When Bi on the Sn site (Bi_Sn) in SnGe2O6 (space group C2/c, No. 15) (1/4 substitution) is calculated with AM05, the M_tot per cell is 0.930 μ_B and the maximum local spin moment is 0.161 μ_B.
When Ag on the Mg site (Ag_Mg) in MgZnO2 (space group Pmc2_1, No. 26) (1/8 substitution) is calculated with r²SCAN+D3(BJ)-ATM, the M_tot per cell is 1 μ_B and the maximum local spin moment is 0.317 μ_B.
When N on the O site (N_O) in powellite (CaMoO4) (12.5% N doping) is calculated with PBEsol, the M_tot per cell is 1 μ_B and the maximum local spin moment is 0.622 μ_B.
We ran PBEsol on Nb on the Ti site (Nb_Ti) in BaTiO3 (space group Pmm2, No. 25) (biaxial ε∥ = -1% on (100), 25% Nb) (remark: doubtful) and found that its M_tot per cell is 0.243 μ_B and its maximum local spin moment is 0.042 μ_B.
When Ga substituting for Si in 3C-SiC (space group F-43m) (1 in 16) is calculated with PBEsol (remark: doubtful), the M_tot per cell is 0.219 μ_B and the maximum local spin moment is 0.015 μ_B.
We ran LDA+U on Si on the Al site (Si_Al) in NiAlF5 (space group C2/m, No. 12) (1/4 substitution) and found that its M_tot per cell is 1 μ_B and its maximum local spin moment is 1.868 μ_B.
When Sb substituting for Mo (site 2 of 4) in Mo4S3Se3Te2 (space group P3m1) (8.33% Sb) is calculated with PBE0 (remark: doubtful: a missing or small moment may come from starting with too little spin, or none), the M_tot per cell is 0.000 μ_B and the maximum local spin moment is 0.000 μ_B.
We ran r²SCAN+rVV10 on a neutral Sn vacancy (V_Sn) (site 1 of 3) in Sn3Ge2SiN8 (space group Pm, No. 6) (supercell of 28 atoms) and found that its M_tot per cell is 4 μ_B and its maximum local spin moment is 0.674 μ_B.
We ran revPBE+D3(BJ) on a neutral As vacancy (V_As) in B2AsSb (space group R3m, No. 160) (supercell of 28 atoms) (remark: doubtful) and found that its M_tot per cell is 1 μ_B and its maximum local spin moment is 0.552 μ_B.
We ran PBEsol on B on the Si site (B_Si) in α-quartz SiO2 (16.7% B doping) and found that its M_tot per cell is 1 μ_B and its maximum local spin moment is 0.223 μ_B.
We ran PBE+D3(BJ) on As on the S site (As_S) (site 1 of 2) in Hf3S4Se2 (space group P-3m1, No. 164) (25% As doping) (remark: doubtful) and found that its M_tot per cell is 0.103 μ_B and its maximum local spin moment is 0.026 μ_B.
We ran LDA on a neutral Sb vacancy (V_Sb) (next to 2 Se and 4 Te) in a sheet of BiSbSeTe2 (supercell of 20 atoms) (remark: doubtful) and found that its M_tot per cell is 0.346 μ_B and its maximum local spin moment is 0.104 μ_B.
We ran r2SCAN on Bi on the Mg site (Bi_Mg) in MgF2 (space group Imma, No. 74) (1/8 substitution) and found that its M_tot per cell is 1 μ_B and its maximum local spin moment is 0.431 μ_B.
When a neutral Ge vacancy (V_Ge) in GeSiO4 (space group Cmmm, No. 65) (supercell of 24 atoms) is calculated with PBE (remark: doubtful), the M_tot per cell is 0.368 μ_B and the maximum local spin moment is 0.043 μ_B.
We ran r2SCAN on a neutral As vacancy (V_As) (next to 3 Al and 1 Ga) in GaAl2PAs2 (space group P3m1, No. 156) (+1.5% biaxial epitaxial strain on (0001) (ordered-phase indexing), 24-atom simulation cell) (remark: doubtful) and found that its M_tot per cell is 0.995 μ_B.
When Cd on the Bi site (Cd_Bi) (site 2 of 2) in a sheet of GeBi2Te4 (1/8 substitution) is calculated with r2SCAN (remark: doubtful), the M_tot per cell is 0.333 μ_B and the maximum local spin moment is 0.027 μ_B.